Simulation summary

Compound	Symmetry	Method	Remark	Alloy formation enthalpy from the I4/mcm parent compounds Ba₃GeO₅ and Ba₃SiO₅ [meV per atom]
ordered Ba₃Si₀.₅Ge₀.₅O₅	I4̄2m	SCAN	doubtful: it includes the strain energy of another functional's geometry	2.740